compound  case  method  remark  isotropic part of the P-31 hyperfine tensor on the atom with the most spin, charge state +1 [MHz]
P_In near the Al2O3/In-terminated InP(001) interface  0.4 Å into the InP from interface 1, the upper cation-terminated (001) face of InP against Al2O3, at a site bonded to 3 O + 2 P  HSE06  one site in one model; this method missed its lab check  1803.2